DFT results

r2SCAN gives a single copper impurity atom in Co5Si2B (I4/mcm) a heat of solution of Cu of 0.48 eV, a heat of solution of Cu at saturation of 0.48 eV, a change of volume by one atom of Cu of 0.6 Å³ and an excess of the heat at saturation over that from the element of 0.00 eV.

r2SCAN predicts that a dilute Cu solute in Hf3BN2 (Immm) has a heat of solution of Cu of 1.67 eV, a heat of solution of Cu at saturation of 1.91 eV, a change of volume by one atom of Cu of 6.1 Å³ and an excess of the heat at saturation over that from the element of 0.24 eV.

r2SCAN gives a single copper impurity atom in dimolybdenum carbide (P-31m) a heat of solution of Cu of 1.35 eV, a heat of solution of Cu at saturation of 1.35 eV, a change of volume by one atom of Cu of -1.9 Å³ and an excess of the heat at saturation over that from the element of 0.00 eV.

r2SCAN gives a single copper impurity atom in NbB3 (C2/c) a heat of solution of Cu of 0.56 eV, a heat of solution of Cu at saturation of 0.56 eV, a change of volume by one atom of Cu of -1.5 Å³ and an excess of the heat at saturation over that from the element of 0.00 eV.

r2SCAN gives a single copper impurity atom in HfVB4 (P6/mmm) a heat of solution of Cu of 0.75 eV, a heat of solution of Cu at saturation of 0.75 eV, a change of volume by one atom of Cu of -2.8 Å³ and an excess of the heat at saturation over that from the element of 0.00 eV.

r2SCAN gives a single copper impurity atom in TaNb8 (I4/mmm) a heat of solution of Cu of 0.47 eV, a heat of solution of Cu at saturation of 0.50 eV, a change of volume by one atom of Cu of -5.9 Å³ and an excess of the heat at saturation over that from the element of 0.03 eV.

r2SCAN predicts that a single copper impurity atom in ordered Hf0.8Zr0.2C (I4/m) has a heat of solution of Cu of 1.98 eV, a heat of solution of Cu at saturation of 2.01 eV, a change of volume by one atom of Cu of 10.0 Å³ and an excess of the heat at saturation over that from the element of 0.03 eV.

r2SCAN predicts that a single copper impurity atom in Co3NiSi8 (Pm-3m) has a heat of solution of Cu of -0.01 eV, a heat of solution of Cu at saturation of 0.09 eV, a change of volume by one atom of Cu of 2.5 Å³ and an excess of the heat at saturation over that from the element of 0.10 eV.